{"compound": "amorphous SiO2 with 1.4 free OH groups per nm²", "system": "one impact of a neutral 50 eV Ar atom, at 30° polar incidence onto a 0 K slab, trajectory passing 1.65 Å from O 0.6 Å below the top and 1.90 Å from Si 1.2 Å below the top", "method": "RPBE on r2SCAN geometries", "remark": "not checked against measurements; one trajectory, not a mean; a learned potential made the glass", "total-energy difference, final state (relaxed slab, departed species at rest) minus initial state (undisturbed slab, free projectile) [eV]": 4.57}